DFT-PBE run on NbAlO4 (Cmmm), under biaxial strain of +1% in the (001) plane finished: longest center-to-vertex distance in the Nb coordination polyhedron = 2.000 Å, perpendicular strain ε⊥ along the (001) normal = -0.491 %
DFT-PBE run on ZrHfO4 (R-3m) (remark: doubtful: it includes the strain energy of another functional's geometry) finished: enthalpy of formation = -3.42 eV/atom
CHGNet 0.3.0 (machine-learned potential) run on CaB2SnO6 (R-3), -0.5% biaxial strain in the (10-10) plane finished: E_strained − E_unstrained = 0.282 meV per atom, average of the two in-plane principal stresses (tension taken as positive) = -0.769 GPa
DFT (r2SCAN) run on Co2ZrPt2 (I4/mmm) (remark: doubtful: it includes the strain energy of another functional's geometry) finished: enthalpy of formation = -0.40 eV/atom